Calculated properties

a PtO<sub>2</sub>/MoSe<sub>2</sub> van der Waals heterostructure was studied in r²SCAN+rVV10 with HSE06 band edges, where its conduction band step from MoSe<sub>2</sub> to PtO<sub>2</sub> equals -0.805 eV. a WTeSe/PtTeSe van der Waals heterostructure was studied in r²SCAN+rVV10 with HSE06 band edges, where its conduction band step from PtTeSe to WTeSe equals 0.542 eV. a BiOCl/WSeTe van der Waals heterostructure was studied in r²SCAN+rVV10 with HSE06 band edges (remark: unreliable, as it has next to no gap), where its conduction band step from WSeTe to BiOCl equals -1.52 eV. a PtTeS/MoTeS van der Waals heterostructure was studied in r²SCAN+rVV10 with HSE06 band edges, where its conduction band step from MoTeS to PtTeS equals -0.432 eV.